DFT results

| Formula | Space group | System | Method | Remark | Result |
|---|---|---|---|---|---|
| (100)-oriented WRh3 surface | I4/mmm, No. 139 | 5.7 Å film | SOGGA | - | density of electronic states g(E) within roughly 0.2 eV on either side of the Fermi level 1.222 states/eV per atom |
| ThIrSi3 | I4mm, No. 107 | - | DFT-r2SCAN | - | density of electronic states g(E) within roughly 0.2 eV on either side of the Fermi level 0.354 states/eV per atom |
| (001)-oriented Ga2AsSb surface | P21, No. 4 | 10.9 Å film | WC | - | density of electronic states g(E) within roughly 0.2 eV on either side of the Fermi level 0.364 states/eV per atom |
| (10-10)-oriented Nb4V2Mo3 surface | P-3m1, No. 164 | 3.9 Å film | DFT-PBEsol | - | density of electronic states g(E) within roughly 0.2 eV on either side of the Fermi level 1.540 states/eV per atom |
| (110)-oriented PtGaAl4 surface | I41/amd, No. 141 | 8.4 Å film | DFT (LDA) | doubtful | density of electronic states g(E) within roughly 0.2 eV on either side of the Fermi level 0.387 states/eV per atom |
| (100)-oriented YPd2Ga surface | Pnma, No. 62 | 7.3 Å film | DFT-r2SCAN | doubtful | density of electronic states g(E) within roughly 0.2 eV on either side of the Fermi level 0.599 states/eV per atom |
| (111)-oriented L12 TiAl3 surface | Pm-3m, No. 221 | 4.6 Å film | r2SCAN+rVV10 | doubtful: the average over energy may be far from the value at the Fermi level itself, and can even change the other way | density of electronic states g(E) within roughly 0.2 eV on either side of the Fermi level 0.629 states/eV per atom |
| Ta2MoS5Se | Cm, No. 8 | 2D form, 1 layer | r2SCAN+D3(BJ) | - | density of electronic states g(E) within roughly 0.2 eV on either side of the Fermi level 0.591 states/eV per atom |
| Ba2SrZn2Ga2 | R-3m | (11-20) surface, 4.5 Å film | optB88-vdW | - | density of electronic states g(E) within roughly 0.2 eV on either side of the Fermi level 0.916 states/eV per atom |
| (100)-oriented Ca2Rh2Zn surface | C2/c, No. 15 | 14.1 Å film | DFT-HSE06 | - | density of electronic states g(E) within roughly 0.2 eV on either side of the Fermi level 0.299 states/eV per atom |
| NbBSe | R-3m, No. 166 | 2D form, 1 layer | MS-PBEl | - | density of electronic states g(E) within roughly 0.2 eV on either side of the Fermi level 0.221 states/eV per atom |
| NbRh2Zn | I4/mmm, No. 139 | - | DFT-r2SCAN | - | density of electronic states g(E) within roughly 0.2 eV on either side of the Fermi level 0.349 states/eV per atom; average vF 5.924 10⁵ m/s |
| GeSbTe3 | P21/m | sheet, 2 layers | DFT (LDA) | doubtful | density of electronic states g(E) within roughly 0.2 eV on either side of the Fermi level 0.551 states/eV per atom |
| AgAl | - | film, in (100) orientation,, about 9 Å thick ({110} on the underlying cubic axes) | DFT (LDA) | - | density of electronic states g(E) within roughly 0.2 eV on either side of the Fermi level 0.404 states/eV per atom |
| YSc2S3 | P-3m1 | (10-10) surface, 9.6 Å film | DFT-HSE06 | - | density of electronic states g(E) within roughly 0.2 eV on either side of the Fermi level 0.400 states/eV per atom |
| (0001)-oriented Ru4Rh3 surface | P63/m, No. 176 | 8.5 Å film | DFT-r2SCAN | - | density of electronic states g(E) within roughly 0.2 eV on either side of the Fermi level 1.290 states/eV per atom |